Q: What does r²SCAN+D4 give for BiCd3Cl3 (Pm) (remark: doubtful: the cells may differ in a second way, such as a distortion that only some of them made, so their differences needn't come from the stated change)?
A: The hole conductivity effective mass (directional harmonic mean) is 0.264 m_0.

Task: estimate the DFT-PBEsol result for ZnBeSe2 (Cm) (+1.6% strain applied along the [010] axis).
Answer: hole conductivity effective mass (directional harmonic mean) 0.327 m_0, energy difference ΔE with respect to the unstrained lattice 1.438 meV per atom and axial stress under uniaxial loading (tensile positive) 1.539 GPa

Q: What does DFT-PBEsol give for ReSnF6 (R-3) (fixed PbReF6 cell) (remark: doubtful)?
A: The hole conductivity effective mass (directional harmonic mean) is 2.795 m_0.

Q: What does DFT-r2SCAN give for SrLiSb (P63/mmc)?
A: The hole conductivity effective mass (directional harmonic mean) is 0.245 m_0, the Voigt–Reuss–Hill shear modulus is 29.73 GPa, the isotropic Young's modulus in the Voigt–Reuss–Hill (VRH) scheme is 69.81 GPa, the elastic stiffness constant C11 is 84.26 GPa and the elastic stiffness constant C12 is 14.50 GPa.

Task: estimate the GLLB-SC result for ZnHgCd2S4 (Pm) ((001) biaxial strain, ε = +3%).
Answer: hole conductivity effective mass (directional harmonic mean) 0.413 m_0

Q: What does MS2 give for Mo3WTe8 (Imm2) (+1.5% biaxial strain in the (010) plane)?
A: The hole conductivity effective mass (directional harmonic mean) is 1.295 m_0.

Task: estimate the DFT-r2SCAN result for Zn2Cd5Se7 (R3m).
Answer: hole conductivity effective mass (directional harmonic mean) 0.278 m_0

Q: What does mBEEF give for TaKN2 (Fd-3m) (remark: doubtful)?
A: The hole conductivity effective mass (directional harmonic mean) is 0.545 m_0.

Task: estimate the DFT-r2SCAN result for Ca2Cs2H2Cl3F (Cmcm) (remark: doubtful).
Answer: hole conductivity effective mass (directional harmonic mean) 1.679 m_0

Task: estimate the GLLB-SC result for α-Al4SiC4 (at a pressure of 1.5 GPa).
Answer: hole conductivity effective mass (directional harmonic mean) 1.093 m_0

Task: estimate the DFT-r2SCAN result for CSe2 (P42/mnm) (remark: doubtful).
Answer: hole conductivity effective mass (directional harmonic mean) 1.001 m_0

Task: estimate the r²SCAN+D3(BJ) result for SnCd2GeS6 (R3).
Answer: hole conductivity effective mass (directional harmonic mean) 0.707 m_0